DFT results

Calculations on rhombohedral Fe$_3$C [R$\bar{3}$c, #167] with r2SCAN+SOC yield a magnetocrystalline anisotropy field μ₀H_A of 1.2 T. With r2SCAN+SOC, we obtain for trigonal KIrAsO$_6$ [P312, #149] an Ir orbital magnetic moment (spin quantization axis along [0.11 0 1]) of -0.048 Bohr magnetons, an O orbital magnetic moment (spin quantization axis along [0.11 0 1]) of 0.016 Bohr magnetons, an Ir orbital magnetic moment (spin quantization axis along [1 0 −0.07]) of 0.010 Bohr magnetons and an O orbital magnetic moment (spin quantization axis along [1 0 −0.07]) of 0.009 Bohr magnetons. With r2SCAN, we obtain for Au-197 Moessbauer spectrometry of monoclinic Ba$_2$PdAu [P2$_1$/m, #11] a quadrupolar splitting for Au of 2.05 mm/s, an EFG V$_{zz}$ (Au) of 19.0 ×10²¹ V/m² and an Au quadrupolar asymmetry parameter η$_Q$ of 0.33. Calculations on NaAlGe [P4/nmm] with r2SCAN yield a longitudinal elastic wave velocity of 4.92 km/s and a shear wave velocity of 2.90 km/s. With r2SCAN with HSE06's shift, we obtain for glassy Te$_{89}$Sb$_{11}$ a computed Tauc gap of 0.659 eV. With r2SCAN with HSE06 band edges, we obtain for Cl replacing O in monoclinic SnNb$_2$O$_6$ [C2/c, #15] (Wyckoff site 8f, x = 0.07, y = 0.08, z = 0.59, optimal growth conditions for forming this defect) (remark: further charges may be stable) an E$_{form}$ (E$_F$ at midgap) of 1.10 eV. With r2SCAN, we obtain for rhombohedral AuIn$_3$Sn$_2$S$_8$ [R3m, #160] an EFG V$_{zz}$ (Au) of -5.09 ×10²¹ V/m², an Au quadrupolar asymmetry parameter η$_Q$ of 0.00, a magnitude of the Au quadrupole coupling constant of 67.3 MHz and a highest pure quadrupole resonance frequency of gold of 33.7 MHz. Calculations on MnFeAlB2 [Amm2] with r2SCAN+SOC yield a MAE/V of 0.017 MJ/m³. With HSE06, we obtain for a Mg monovacancy in cubic Mg$_6$TiO$_8$ [Fm$\bar{3}$m, #225] a transition level ε(+1/+2) measured from the VBM of 0.35 eV. Calculations on Fe2NiRh [Cmmm] with r2SCAN+SOC yield a m$_L$(Fe) with spins along the a direction of 0.059 Bohr magnetons, a m$_L$(Rh) with spins along the a direction of 0.048 Bohr magnetons, a Fe orbital magnetic moment (spin quantization axis along c) of 0.062 Bohr magnetons and a Rh orbital magnetic moment (spin quantization axis along c) of 0.049 Bohr magnetons. With r2SCAN, we obtain for tetragonal YFeNiSi$_2$ [I$\bar{4}$m2, #119] a Curie–Weiss temperature of 44 K. With r2SCAN, we obtain for monoclinic SrFeN$_2$ [P2$_1$/c, #14] an EFG V$_{zz}$ (Sr) of -4.43 ×10²¹ V/m², a Sr quadrupolar asymmetry parameter η$_Q$ of 0.38, a magnitude of the Sr quadrupole coupling constant of 32.7 MHz, a highest pure quadrupole resonance frequency of strontium of 5.38 MHz, an EFG V$_{zz}$ (Fe) of -2.26 ×10²¹ V/m² and a Fe quadrupolar asymmetry parameter η$_Q$ of 0.49. With r2SCAN, we obtain for hexagonal TiAuZn [P$\bar{6}$m2, #187] a magnitude of the Au quadrupole coupling constant of 274 MHz and a highest pure quadrupole resonance frequency of gold of 137 MHz. Calculations on cubic Cs$_2$BiF$_6$ [Fm$\bar{3}$m, #225] with HSE06 yield a computed E$_g$ of 1.48 eV. Calculations on triclinic Ti$_3$AtCl$_7$ [P1, #1] with r2SCAN+U+rVV10 yield an energy above the hull (EAH) of 8 meV atom⁻¹, a ρ of 3.40 g/cm3 and a formation energy with SOC of -1.700 eV/atom. With r2SCAN, we obtain for the β-Ga$_2$O$_3$(001)–ErGa$_3$ interface an interfacial energy of -0.62 J/m².